With transition-state theory on rev-vdW-DF2//r2SCAN+rVV10, we obtain for the reaction C-H* + RuO4 → C-(RuO4·H)* at a full inhibitor layer of methanesulfonic acid (bound by MeSO3H + OH* → CH3SO3* + H2O; 0.7 per nm²) on methylated amorphous SiO2 (a model of SiOCH), with 2.8 Si-CH3 and 1.4 OH per nm² (1.45 nm² cell, gas at 10 Pa) (remark: not checked against measurements; one patch of a glass that a learned potential made; the slab may have a lower form; with estimated vibrations) an Arrhenius activation energy referenced to the adsorbed state at 250 °C of 1.19 eV, a log10[k(250 °C)/s⁻¹] for the adsorbed precursor state reacting of 0.2, a lg(k$_{rev}$/s⁻¹), T = 250 °C of 1.9 and a log10 of the site-normalized forward reaction rate in s⁻¹ at 250 °C, treating the reaction as irreversible of -8.2.
With transition-state theory on optB88-vdW//r2SCAN+rVV10, we obtain for the reaction N-H* + PH2(tBu) → N-PH(tBu)* + H2 (PH2(tBu) = (tert-butyl)phosphine) on a-Si$_3$N$_4$ slab terminated by NH$_2$ (4.3 nm⁻²) and NH (4.3 nm⁻²) (10 Pa gas pressure, 1.16 nm² cell) (remark: r2SCAN+rVV10 missed its lab check on sticking probabilities; its edge-sharing tetrahedra may be unusually reactive; one patch of a glass that a learned potential made; the slab has a lower form; with estimated vibrations) an Arrhenius activation energy referenced to the adsorbed state at 250 °C of 2.14 eV, a log10[k(250 °C)/s⁻¹] for the adsorbed precursor state reacting of -9.8, a lg(k$_{rev}$/s⁻¹), T = 250 °C of -5.7 and a log10 of the reaction probability per surface collision at 250 °C of -21.0.
With transition-state theory on rev-vdW-DF2//r2SCAN+rVV10, we obtain for the reaction Mo(CO)6 → Mo(CO)5* + CO* at a full inhibitor layer of iodoethane (bound by EtI → C2H4* + I* + ½ H2; 2.7 per nm²) on clean W(110) (10 Pa gas pressure, 1.48 nm² cell) (remark: not checked against measurements; from a constrained structure, not a true saddle; the inhibitors move aside, over an unknown barrier; the top may be a constrained point on the way into the layer; with estimated vibrations) an Arrhenius activation energy referenced to the adsorbed state at 250 °C of 0.60 eV, a log10[k(250 °C)/s⁻¹] for the adsorbed precursor state reacting of 4.2, a lg(k$_{rev}$/s⁻¹), T = 250 °C of 0.3 and a log10 of the site-normalized forward reaction rate in s⁻¹ at 250 °C, treating the reaction as irreversible of -5.6.
With transition-state theory on optB88-vdW//r2SCAN+rVV10, we obtain for the reaction Ru(cymene)(chd) → C16H21Ru* + H* (by C-H scission; Ru(cymene)(chd) = (1,3-cyclohexadiene)(p-cymene)ruthenium) at a full inhibitor layer of aniline (bound by aniline → C6H6N* + ½ H2; 1.9 per nm²), less one molecule per cell, on clean Ru(0001) (10 Pa gas pressure, 1.57 nm² cell) (remark: not checked against measurements; a higher saddle may lie on the way; crowded by its periodic images; with estimated vibrations) an Arrhenius activation energy referenced to the adsorbed state at 250 °C of 0.39 eV and a log10[k(250 °C)/s⁻¹] for the adsorbed precursor state reacting of 9.3.
Calculations on the reaction [C4H7O2]* + HfCp(NMe2)3 → NMe2* + [C4H7O2]Hf(C5H5)(NMe2)2* (HfCp(NMe2)3 = (cyclopentadienyl)tris(dimethylamido)hafnium) at a full inhibitor layer of butanoic acid (bound by nPrCOOH + OH* → C4H7O2* + H2O; 5.0 per nm²) on a-HfO$_2$ (6.7 OH/nm²) (10 Pa gas pressure, 1.19 nm² cell) with transition-state theory on rev-vdW-DF2//r2SCAN+rVV10 (remark: not checked against measurements; from a constrained structure, not a true saddle; one patch of a glass that a learned potential made; with estimated vibrations) yield an Arrhenius activation energy referenced to the adsorbed state at 250 °C of 4.27 eV, a log10[k(250 °C)/s⁻¹] for the adsorbed precursor state reacting of -33.1 and a log10 of the reaction probability per surface collision at 250 °C of -47.1.
With transition-state theory on optB88-vdW//r2SCAN+rVV10, we obtain for the reaction O-H* + MoO2Cl2 → O-MoO2Cl* + HCl at a full inhibitor layer of butyltrihydroxysilane (bound by Si(nBu)(OH)3 + OH* → SiC4H11O3* + H2O; 3.6 per nm²), less one molecule per cell, on a-Al$_2$O$_3$ (7.2 OH/nm²) (10 Pa gas pressure, 1.11 nm² cell) (remark: not checked against measurements; an unconfirmed saddle; one patch of a glass that a learned potential made; the slab has a lower form; with estimated vibrations) an Arrhenius activation energy referenced to the adsorbed state at 400 °C of 0.27 eV, a log10[k(400 °C)/s⁻¹] for the adsorbed precursor state reacting of 11.2, a lg(k$_{rev}$/s⁻¹), T = 400 °C of 11.6 and a log10 of the reaction probability per surface collision at 400 °C of -0.1.
With transition-state theory on r2SCAN+rVV10, we obtain for the reaction RuO4 → RuO3* + O* at a full inhibitor layer of methanethiol (bound by MeSH → CH3S* + ½ H2; 6.1 per nm²), less one molecule per cell, on clean Cu(111) (10 Pa gas pressure, 1.48 nm² cell) (remark: not checked against measurements; an unconfirmed saddle; the inhibitors move aside, over an unknown barrier; with estimated vibrations) an Arrhenius activation energy referenced to the adsorbed state at 250 °C of 0.71 eV, a log10 of the frequency factor for reaction of the adsorbed molecule in s⁻¹ at 250 °C of 13.2, a log10[k(250 °C)/s⁻¹] for the adsorbed precursor state reacting of 6.3, a lg(k$_{rev}$/s⁻¹), T = 250 °C of 11.5 and a log10 of the site-normalized forward reaction rate in s⁻¹ at 250 °C, treating the reaction as irreversible of 4.3.
Calculations on the reaction aniline → NHPh* + H* (by N-H scission) on Co(0001) with 1 ML of H in fcc hollow sites (10 Pa gas pressure, 0.84 nm² cell) with transition-state theory on r2SCAN+rVV10 (remark: this method missed its lab check on sticking probabilities) yield an Arrhenius activation energy referenced to the adsorbed state at 250 °C of 1.94 eV, a log10 of the frequency factor for reaction of the adsorbed molecule in s⁻¹ at 250 °C of 12.4, a log10[k(250 °C)/s⁻¹] for the adsorbed precursor state reacting of -6.3, a lg(k$_{rev}$/s⁻¹), T = 250 °C of 12.1 and a log10 of the reaction probability per surface collision at 250 °C of -17.1.